* clean Ir(111), surface Ir atom (bonded to H and 9 Ir, and to C of the adsorbate; level with the adsorbate-free surface's top heavy atom) beside intact adsorbed CoCp2, surface coverage 0.98 nm⁻²: r2SCAN+rVV10 (remark: partly dissociated, with a bond stretched by over 18%) r(Ir-H) 1.84 Å, shortest Ir–Ir bond length 2.65 Å, d_max(Ir–Ir) 2.80 Å, distance from surface Ir to the bonded C atom of the adsorbate 2.14 Å